tetragonal IrCuAl$_{4}$ (space group I422, No. 97), Ru-for-Ir substitution (Ru$_\text{Ir}$), site fraction 1/4 by DFT (PBE) (remark: doubtful: it includes the strain energy of another functional's geometry) => ΔE$_{sub}$ 0.69 eV
triclinic In$_{4}$P$_{3}$As (space group P1, No. 1), Cd-for-In substitution (Cd$_\text{In}$) (site 1 of 4), site fraction 1/16 by DFT (PBEsol) (remark: doubtful) => ΔE$_{sub}$ 0.83 eV
cubic CoNiSi (space group F$\bar{4}$3m, No. 216), Ge-for-Si substitution (Ge$_\text{Si}$), site fraction 1/8 by DFT (PBEsol) => ΔE$_{sub}$ 0.45 eV
tetragonal Mg$_{2}$SnSiN$_{4}$ (space group I$\bar{4}$, No. 82), Ga-for-Sn substitution (Ga$_\text{Sn}$), site fraction 1/4 by DFT (PBEsol) (remark: doubtful: it includes the strain energy of another functional's geometry) => ΔE$_{sub}$ 0.51 eV
Si8C5Ge3 (space group P-4), B substituting for C (site 4 of 4), 1 in 10 by DFT (PBE) (remark: doubtful: it includes the strain energy of another functional's geometry) => ΔE$_{sub}$ 0.08 eV
TiSnS2Se2 (space group P2/m), Nb substituting for Sn, 1 in 4 by PET-OMat-S (machine-learned potential) (remark: doubtful: it includes the strain energy of another functional's geometry) => ΔE$_{sub}$ -1.80 eV
hexagonal Zr$_{3}$Ti$_{2}$Si$_{3}$ (space group P6$_{3}$/mcm, No. 193), W-for-Zr substitution (W$_\text{Zr}$), site fraction 1/12 by BLYP (remark: doubtful: it includes the strain energy of another functional's geometry) => ΔE$_{sub}$ 1.48 eV
Be2Ir4GaAl (space group R-3m), Si substituting for Al, 1 in 4 by DFT (r2SCAN) => ΔE$_{sub}$ -0.06 eV
monoclinic TiSiO$_{4}$ (space group P2, No. 3), Al-for-Ti substitution (Al$_\text{Ti}$) (site 2 of 2), site fraction 1/6 by MACE-MPA-0 (machine-learned potential) => ΔE$_{sub}$ 2.00 eV
YGe3 (space group C2/c), Zr substituting for Y, 1 in 8 by PET-MAD-S 1.6 (machine-learned potential) => ΔE$_{sub}$ 0.52 eV
Al2TaNbN4O2 (space group P1), Si substituting for N (site 3 of 4), 1 in 12 by MACE-MPA-0 (machine-learned potential) => ΔE$_{sub}$ 4.58 eV
MoVSe4 (space group P-6m2), Cr substituting for Mo, 1 in 4 by PET-OMat-S (machine-learned potential) (remark: doubtful: it includes the strain energy of another functional's geometry) => ΔE$_{sub}$ 0.70 eV
InGaS2 (space group R3m), Si substituting for Ga, 1 in 7 by PBE+D3 (remark: doubtful: it includes the strain energy of another functional's geometry) => ΔE$_{sub}$ 1.74 eV
2H-WS$_{2}$, Sb-for-S substitution (Sb$_\text{S}$), +2.4% biaxial strain in the (0001) plane, 1/16 doping by PET-OMat-S+D3(BJ) (machine-learned potential) => ΔE$_{sub}$ 2.20 eV
MgZnSn2O6 (space group R3), Al substituting for Zn, 1 in 4 by revPBE+D3(BJ) (remark: doubtful: it includes the strain energy of another functional's geometry) => ΔE$_{sub}$ -2.37 eV
LiSbSn2O6 (space group R3), Nb substituting for Sn (site 1 of 2), 1 in 6 by rev-vdW-DF2 => ΔE$_{sub}$ -3.24 eV
rhombohedral Zr$_{4}$WC$_{5}$ (space group R$\bar{3}$m, No. 166), Hf-for-Zr substitution (Hf$_\text{Zr}$) (site 1 of 2), site fraction 1/16 by DFT (PBE) => ΔE$_{sub}$ -0.08 eV
2H-MoS2 (space group P63/mmc), Ta substituting for Mo, 1 in 8 by DFT (LDA) (remark: doubtful: it includes the strain energy of another functional's geometry) => ΔE$_{sub}$ -0.45 eV
3C-GeC, As-for-C substitution (As$_\text{C}$), site fraction 1/16 by DFT (PBE) => ΔE$_{sub}$ 2.31 eV
P, substitutional Ge dopant (Ge$_\text{P}$) in a sheet, site fraction 1/32 by DFT (PBEsol) => ΔE$_{sub}$ 1.18 eV
tetragonal InAlN$_{2}$ (space group I$\bar{4}$2d, No. 122), Pb-for-In substitution (Pb$_\text{In}$), site fraction 1/8 by DFT (LDA) (remark: doubtful: it includes the strain energy of another functional's geometry) => ΔE$_{sub}$ 2.27 eV
rhombohedral CuCrS$_{2}$ (space group R3m, No. 160), Pd-for-Cu substitution (Pd$_\text{Cu}$), site fraction 1/7 by SevenNet-l3i5 (machine-learned potential) => ΔE$_{sub}$ 0.26 eV
tetragonal ZrSiS (space group P4/nmm, No. 129), O-for-S substitution (O$_\text{S}$), site fraction 1/8 by MACE-MPA-0 (machine-learned potential) => ΔE$_{sub}$ -0.77 eV
monoclinic TaSnS$_{2}$Se$_{2}$ (space group Pm, No. 6), Cl-for-S substitution (Cl$_\text{S}$) (next to 2 Sn and 1 Ta), site fraction 1/8 by PBE+D3(BJ) => ΔE$_{sub}$ -0.77 eV